Calculated properties

## CaAu4Ag2 (I4/mmm)
r2SCAN+SOC results
density of states within about 0.2 eV of the Fermi energy: 0.322 states/eV per atom

## Ti2MoAu (P4/mmm), (110) facet, 6.8-Å-thick slab
DFT-HSE06 results
density of states within about 0.2 eV of the Fermi energy: 0.507 states/eV per atom

## NbAuAl (I4mm), (100) surface, 8.9 Å film
MS0 results
density of states within about 0.2 eV of the Fermi energy: 0.559 states/eV per atom

## Sc3Pd2Cu (P-3m1), (10-10) surface, 4.0 Å film
DFT-r2SCAN results
density of states within about 0.2 eV of the Fermi energy: 0.898 states/eV per atom

## Mg3Ir2Ag (P4/mmm), (110) facet, 6.7-Å-thick slab
DFT-PBEsol results
density of states within about 0.2 eV of the Fermi energy: 0.800 states/eV per atom

## La6RhSn2 (P-62m)
SOGGA results
density of states within about 0.2 eV of the Fermi energy: 1.397 states/eV per atom

## Fe5CoNi4, thin film exposing the (110) face, t_film ≈ 8 Å, surface ∥ parent {310}_tet
DFT-PBEsol results
density of states within about 0.2 eV of the Fermi energy: 0.974 states/eV per atom
spin polarization near E_F: -57.66 %
largest on-site spin moment: 2.978 Bohr magnetons

## Ir5Rh4 (Immm), (001) surface, 5.7 Å film
DFT-HSE06 results
density of states within about 0.2 eV of the Fermi energy: 0.879 states/eV per atom

## Co5Ni (P-62m), (10-10) facet, 14.8-Å-thick slab
DFT-PBEsol results
density of states within about 0.2 eV of the Fermi energy: 0.967 states/eV per atom
spin polarization near E_F: -69.51 %
largest on-site spin moment: 1.921 Bohr magnetons

## Ag2CuAl4 (Imm2), (010) facet, 9.6-Å-thick slab
DFT-HSE06 results
remark: doubtful: the cell's symmetry or starting geometry may have kept it from a lower structure
density of states within about 0.2 eV of the Fermi energy: 0.293 states/eV per atom

## Nb2Ru3Al (P4/mmm), (110) facet, 8.7-Å-thick slab
BEEF-vdW results
remark: doubtful
density of states within about 0.2 eV of the Fermi energy: 0.531 states/eV per atom

## LaRuFeP2 (I-4m2), (100) facet, 9.8-Å-thick slab
DFT-PBEsol results
density of states within about 0.2 eV of the Fermi energy: 0.769 states/eV per atom

## PtNiZn3 (C2/c)
HSE12s+SOC results
density of states within about 0.2 eV of the Fermi energy: 0.236 states/eV per atom

## Ca3Ir2Zn3 (Cmcm), (001) facet, 14.8-Å-thick slab
r2SCAN+SOC results
density of states within about 0.2 eV of the Fermi energy: 0.245 states/eV per atom

## CsRu2As2 (I4/mmm), (101) facet, 15.5-Å-thick slab
WC results
density of states within about 0.2 eV of the Fermi energy: 0.727 states/eV per atom

## SrRhSn (P4/nmm)
DFT-r2SCAN results
density of states within about 0.2 eV of the Fermi energy: 0.750 states/eV per atom